First-principles data

| compound | space group | case | functional | result |
|---|---|---|---|---|
| hexagonal lanthanum oxide | - | substitutional Ti on the La site | DD-RSH-CAM | transition level above valence band (+1/0) 4.21 eV; transition level below conduction band (+1/0) 2.08 eV; transition level above valence band (-2/-3) 6.18 eV; transition level below conduction band (-2/-3) 0.11 eV |
| Bi6TeO12 | R-3 | Sn on Bi's site | r2SCAN+rVV10 with HSE06 band edges | transition level above valence band (+1/-1) 2.26 eV; transition level below conduction band (+1/-1) 1.26 eV |
| K3BS3 | P2_1/c, No. 14 | (001) surface, top layer K, then KS | r2SCAN+rVV10 | surface energy 0.25 J/m2 |
| CuAlS2 | P-4m2 | interstitial H | r2SCAN with HSE06 band edges | transition level above valence band (+1/-1) 1.10 eV; transition level below conduction band (+1/-1) 1.65 eV |